tetragonal Co2FePtNi2 (space group No. 99) by GGA-PBEsol => average volume per atom 11.5 Å³/atom
orthorhombic Cu2ZnSiSe4 (copper zinc silicon selenide) (space group No. 31), -1% biaxial strain in the (010) plane by HSE => calculated energy gap 1.78 eV; vs lab value: unstrained Cu2ZnSiSe4 (wurtz-stannite, Pmn21): band gap 2.2 eV (indirect, E parallel to c, extrapolated to 0 K)
rhombohedral Mn2Ni3AlS8 (space group No. 166) by HISS => magnetic moment 0.50 μB per atom
trigonal Ga3AlAs4 (space group No. 156) by SCAN => calculated min. direct gap 0.858 eV; vs lab value: Ga0.75Al0.25As (alloy, F-43m): band gap 1.81 eV (film, 300 K, direct, reflectivity)